DFT results

Compound  Symmetry  System  Method  Remark  Result
molybdenum tungsten osmium telluride (MoW3Os2Te8)  P1, No. 1  -  hybrid DFT (HSE06)  -  calculated density 9.484 g/cc; average nearest-neighbor distance ⟨dNN⟩ 2.668 Å; lattice parameter a 7.071 Å; lattice parameter b 7.091 Å; c-axis lattice parameter 7.209 Å; mean Mo–neighbor distance (9 nearest neighbors) 2.737 Å
sodium iridium sulfide (NaIrS2)  P-3m1, No. 164  -  vdW-DF3-opt2  without LO-TO splitting  highest-frequency Γ mode without LO–TO splitting 338 1/cm
thortveitite-type Lu2Si2O7  -  Cu substituting for Si, 1 out of 6  DFT (r2SCAN)  -  cell spin magnetic moment 3 μ_B; maximum local spin moment 1.127 μ_B
Hf4InN3  P63/mmc  P substituting for N (site 2 of 2), 1 in 18  hybrid DFT (HSE06)  -  substitution energy 2.44 eV
intermetallic Pd3In  Pm-3m, No. 221  -  SOGGA  -  density of states within about 0.4 eV of the Fermi energy 0.765 states/eV per atom
TiVO4  I41md  (110) surface, 11.4 Å film  hybrid DFT (HSE06)  -  electron affinity χ 5.19 eV
rubidium copper gold oxide (Rb4Cu3AuO8)  Cm, No. 8  -  DFT-PBEsol  doubtful: it relaxed to a cell whose proportions differ from the given one's by over 8%  mean atomic volume 19.8 Å3/atom
intermetallic AgZnGa  I4mm, No. 107  (110) surface, 12.2-Å-thick slab  DFT-PBEsol  -  work function Φ 4.34 eV
nickel copper oxide (NiCu3O6)  Cmmm, No. 65  -  hybrid DFT (HSE06)  -  density of states within about 0.4 eV of the Fermi energy 0.013 states/eV per atom; maximum local spin moment 1.091 μ_B
intermetallic PdAu2Zn6  C2/m, No. 12  (100) surface, 8.3-Å-thick slab  DFT (LDA)  doubtful: it includes the strain energy of another functional's geometry  surface formation energy 1.59 J m-2
SnSiGe2  Pmc21, No. 26  neutral Ge antisite on the Si site, supercell size: 32 atoms  DFT (r2SCAN)  -  average outward displacement of the defect's nearest neighbors 0.047 Å; largest displacement of a host atom 0.048 Å
iron cobalt gallium silicide (FeCoGaSi)  F-43m, No. 216  -  hybrid DFT (HSE06)  -  density of states within about 0.4 eV of the Fermi energy 0.405 states/eV per atom
Ga2Al5N7  R3m  C substituting for N (site 1 of 7), 14.3% C  hybrid DFT (HSE06)  doubtful  theoretical largest Eg near the Fermi energy 1.825 eV; cell spin magnetic moment 0.120 μ_B; maximum local spin moment 0.067 μ_B
indium copper oxide (InCu3O2)  Cmce, No. 64  (110) surface, 4.6-Å-thick slab  vdW-DF-cx  -  ionization potential 4.55 eV
intermetallic Ba4Mg2RhCu  P-6m2, No. 187  neutral missing Mg atom (next to 3 Rh), 32-atom simulation cell, with respect to the elemental phases  r2SCAN+rVV10  doubtful  energy of formation 0.73 eV
VLi3OF5  P1, No. 1  neutral missing F atom (site 3 of 5), 30-atom simulation cell, with respect to the elemental phases  DFT-PBEsol  -  energy of formation 5.19 eV
RhPd2Cu5  I4/mmm  (100) surface, 3.8 Å film  hybrid DFT (HSE06)  -  theoretical VBM–CBM gap 0.00 eV
strontium calcium palladium antimonide (Sr2CaPd4Sb3)  P-4m2, No. 115  neutral missing Pd atom (site 2 of 3), 30-atom simulation cell, with respect to the elemental phases  optB88-vdW  doubtful: it includes the strain energy of another functional's geometry  energy of formation 0.47 eV
La3NOS2  C2/m, No. 12  Br substituting for S (6-fold site), 1 out of 8  hybrid DFT (HSE06)  -  theoretical largest Eg near the Fermi energy 2.699 eV; theoretical electronic gap between occupied and empty levels 0.000 eV
Mo3VSe3Te5  P3m1  -  optB88-vdW  -  density of states within about 0.4 eV of the Fermi energy 0.202 states/eV per atom; spin polarization near the Fermi level -14.02 %; maximum local spin moment 1.071 μ_B
magnesium copper zinc selenide (MgCuZn2Se4)  I-42m, No. 121  (100) surface, 14.0-Å-thick slab  hybrid DFT (HSE06)  -  work function Φ 5.75 eV
AgAl5  P4/mmm  neutral Al vacancy (site 3 of 3), 24-atom cell  DFT (r2SCAN)  -  density of states within about 0.4 eV of the Fermi energy 0.371 states/eV per atom
cadmium mercury zinc sulfide (CdHgZnS3)  P21, No. 4  (100) surface, 12.0-Å-thick slab  hybrid DFT (HSE06)  -  electron affinity χ 4.10 eV
RuAsSe  P21/c, No. 14  (110) surface, 8.2-Å-thick slab  HISS  doubtful: it includes the strain energy of another functional's geometry  surface formation energy 1.37 J m-2